Simulation summary

SnGe3 (space group C2), (100) surface, 16.7 Å film, hydrogen-capped by DFT (PBEsol) => electron affinity 4.0 eV
SbAsTe3 (space group C2/m), sheet, layer count 2 by DFT-LDA => electron affinity 4.3 eV
monoclinic HfO2 (space group P21/c), (100) surface, 10.0 Å film by HSE06 hybrid DFT => electron affinity 3.0 eV; vs experiment: HfO2 (phase not stated): electron affinity = 2.7 eV
AlSe (space group P6_3mc), sheet, 1-layer-thick film by rev-vdW-DF2 => electron affinity 4.0 eV
Cd3Zn2S3Se2 (space group Imm2), (100) facet, 6.0 Å thin film by HSE06 hybrid DFT => electron affinity 3.7 eV
Sr2Zn3O5 (space group Immm), (010) facet, 6.3 Å thin film by HSE06 hybrid DFT => electron affinity 2.6 eV
Cd5SeTe4 (space group Imm2), (010) facet, 11.3 Å thin film by DFT (PBEsol) => electron affinity 4.1 eV
InGaSTe, neutral vacancy on the Te sublattice (VTe) in a sheet, supercell size: 36 atoms by r2SCAN+D4 (remark: doubtful) => electron affinity 5.1 eV
AgZn2BO4 (space group I-42m), (100) facet, 7.1 Å thin film by HLE17 => electron affinity 6.3 eV
GeI2 (space group P-3m1), sheet, layer count 2 by TASK => electron affinity 3.0 eV
CdZrF6 (space group Fm-3m), (001) facet, 8.4 Å thin film by GAM => electron affinity 4.2 eV
Cs2TiClBr5 (space group I4mm), (100) surface, 11.2 Å film by r2SCAN meta-GGA => electron affinity 4.9 eV